Calculated properties

Task: estimate the r2SCAN+rVV10 result for cadmium selenide (space group No. 176).
Answer: mean phonon frequency (Cd) 97 cm-1 and mean phonon frequency (Se) 139 cm-1

Q: What does r2SCAN+U give for usovite-type Ba$_2$CaCuCr$_2$F$_{14}$?
A: The mean phonon frequency (Ba) is 94 cm-1, the mean phonon frequency (Ca) is 226 cm-1, the mean phonon frequency (Cu) is 212 cm-1, the mean phonon frequency (Cr) is 346 cm-1 and the mean phonon frequency (F) is 293 cm-1.

Task: estimate the r2SCAN+rVV10 result for m-tantalum trisulfide.
Answer: mean phonon frequency (Ta) 140 cm-1 and mean phonon frequency (S) 287 cm-1

Task: estimate the r2SCAN+rVV10 result for vacancy-ordered double perovskite cesium tellurium iodide.
Answer: mean phonon frequency (Cs) 41 cm-1, mean phonon frequency (Te) 125 cm-1 and mean phonon frequency (I) 64 cm-1

Task: estimate the r2SCAN meta-GGA result for RuP3O9 (space group P-1).
Answer: mean phonon frequency (Ru) 243 cm-1, mean phonon frequency (P) 636 cm-1 and mean phonon frequency (O) 544 cm-1

Task: estimate the r2SCAN meta-GGA result for MoTe$_2$O$_7$ (space group No. 14).
Answer: mean phonon frequency (Mo) 271 cm-1, mean phonon frequency (Te) 180 cm-1 and mean phonon frequency (O) 435 cm-1

Task: estimate the r2SCAN+U result for Mg30NiVO32 (space group P4/mmm).
Answer: mean phonon frequency (Mg) 351 cm-1, mean phonon frequency (Ni) 230 cm-1, mean phonon frequency (V) 293 cm-1 and mean phonon frequency (O) 449 cm-1

Task: estimate the r2SCAN+rVV10 result for Mg(NH3)2Cl2 (space group Imma).
Answer: mean phonon frequency (Mg) 255 cm-1, mean phonon frequency (N) 544 cm-1, mean phonon frequency (H) 1694 cm-1 and mean phonon frequency (Cl) 153 cm-1